According to PBEsol, V3WAl2C2 in P3m1 (remark: without LO-TO splitting) has a highest-frequency Γ mode without LO–TO splitting of 710 cm^-1.
At the r2SCAN level, Cd1 Ge1 Na2 Se2 Te2 in C2 (remark: without LO-TO splitting) shows a highest-frequency Γ mode without LO–TO splitting of 278 cm^-1.
At the PET-MAD-S 1.6 (machine-learned potential) level, SrSn2Bi in P4/mmm (remark: without LO-TO splitting) shows a highest-frequency Γ mode without LO–TO splitting of 137 cm^-1.
According to PBEsol, Be3 Hg1 S2 Se2 in Pmm2 (remark: without LO-TO splitting) has a highest-frequency Γ mode without LO–TO splitting of 594 cm^-1.
At the PBEsol level, La1 O6 Pt1 Sb1 in P312 (+1.6% biaxial strain in the (0001) plane, other dimensions held) (remark: without LO-TO splitting) shows a highest-frequency Γ mode without LO–TO splitting of 638 cm^-1.
According to r2SCAN, Ca2 F2 Se1 in I4/mmm (remark: without LO-TO splitting) has a highest-frequency Γ mode without LO–TO splitting of 365 cm^-1.
At the r2SCAN level, Ga5 N3 P1 Sb1 in Imm2 (remark: without LO-TO splitting) shows a highest-frequency Γ mode without LO–TO splitting of 552 cm^-1.
According to HISS, orthorhombic WB (+2.4% uniaxial strain along [010], other dimensions held) (remark: without LO-TO splitting) has a highest-frequency Γ mode without LO–TO splitting of 682 cm^-1.
At the N12 level, C3 Cd2 N6 Zn1 in C2/m (at 16 GPa) (remark: without LO-TO splitting) shows a highest-frequency Γ mode without LO–TO splitting of 2244 cm^-1.
According to PBEsol, Nb3Rh in Pm-3n (+1% uniaxial strain along [110]) (remark: without LO-TO splitting) has a highest-frequency Γ mode without LO–TO splitting of 281 cm^-1.
According to r2SCAN, Ag1 Au1 Cl6 in R-3 (-1.5% biaxial strain in the (0001) plane, other dimensions held) (remark: without LO-TO splitting) has a highest-frequency Γ mode without LO–TO splitting of 312 cm^-1.
At the r2SCAN level, Sr4CaTe5 in I4/mmm (remark: without LO-TO splitting) shows a highest-frequency Γ mode without LO–TO splitting of 172 cm^-1.